Calculated properties

Positive charge carriers (holes) in hexagonal intermetallic TmCuSn (space group P6₃/mmc) was studied in r2SCAN+SOC (remark: The undoped crystal's own electrons and holes change the coefficient by 10 μV/K or more up to 10²¹ per cm³ at 300 K, up to 10²¹ at 600 K and up to 10²¹ at 900 K, and the second set's often at heavier doping and lower temperature too. Those values, of which some even have their sign reversed, hang on the overlap, and on giving electrons and holes the same relaxation time. r2SCAN can close a real gap. In the DFT code and without spin-orbit coupling, HSE06 gives these bands no gap), where its Seebeck coefficient at 300 K and a carrier concentration of 1e+18 cm⁻³ equals -2 uV/K, its Seebeck coefficient at 300 K and a carrier concentration of 1e+19 cm⁻³ equals -2 uV/K, its Seebeck coefficient at 300 K and a carrier concentration of 1e+20 cm⁻³ equals -2 uV/K and its Seebeck coefficient at 300 K and a carrier concentration of 1e+21 cm⁻³ equals -2 uV/K.

hexagonal Cs₃Ga₂F₉ (cesium gallium fluoride) (space group P6₃/mmc) was studied in r²SCAN, where its position of the strongest infrared absorption band equals 532 1/cm, its infrared intensity I_IR of the strongest IR-active phonon equals 886 km/mol, its total intensity of the IR-active modes equals 2489 km/mol and its highest polar longitudinal optical phonon frequency equals 573 1/cm.